DFT results

Q: What does MACE-MPA-0 (machine-learned potential) give for ordered CdS₀.₁₂₅Se₀.₈₇₅ in Pm (applied [100]–[010] shear of +4.5%)?
A: The ΔE vs. the undeformed cell is 2.262 meV per atom and the τ is 0.544 GPa.

Task: estimate the SevenNet-l3i5 (machine-learned potential) result for MnFe₂PdNi₂ in Cm (-1.2% (001) biaxial strain).
Answer: ΔE vs. the undeformed cell 2.345 meV per atom and average in-plane stress (tensile positive) -2.526 GPa

Q: What does GGA-PBEsol give for NiAgSi4 in P4/mmm (-3% biaxial strain in the (001) plane, other dimensions held) (remark: doubtful)?
A: The ΔE vs. the undeformed cell is 23.64 meV per atom.

Task: estimate the PET-OMat-S (machine-learned potential) result for B2 NiMn (applied [001]–[110] shear of +3%).
Answer: ΔE vs. the undeformed cell 3.396 meV per atom and τ 2.950 GPa

Q: What does GGA-PBEsol give for Li2TaNbO6 in R-3 (-1% uniaxial strain along [1-100])?
A: The ΔE vs. the undeformed cell is 0.881 meV per atom and the tension-positive uniaxial stress is -2.236 GPa.

Task: estimate the PBE+D3(BJ) result for ordered MoS₁.₇₅Se₀.₂₅ in Pm (-4.5% biaxial strain parallel to (001), zero out-of-plane strain).
Answer: ΔE vs. the undeformed cell 68.17 meV per atom and average in-plane stress (tensile positive) -14.97 GPa

Q: What does PET-MAD-S 1.6 (machine-learned potential) give for Ca4PBiO in I4mm (-0.5% biaxial strain in the (100) plane)?
A: The ΔE vs. the undeformed cell is 0.424 meV per atom and the average in-plane stress (tensile positive) is -0.558 GPa.

Task: estimate the MACE-MPA-0 (machine-learned potential) result for Fe₃RhCo₂ in Pmma (+1.6% uniaxial strain parallel to [001]).
Answer: ΔE vs. the undeformed cell 1.345 meV per atom and tension-positive uniaxial stress 2.112 GPa